First-principles data

crystal  space group  functional  N 2p electron count per atom (filled states)  band center ε_2p − E_VBM of occupied N states [eV]  H 1s electron count per atom (filled states)  band center ε_1s − E_VBM of occupied H states [eV]  Hg 5d electron count per atom (filled states)  band center ε_5d − E_VBM of occupied Hg states [eV]
C26H29HgNO3  P1  r²SCAN+rVV10  3.4  -3.89  0.7  -5.87  9.8  -5.90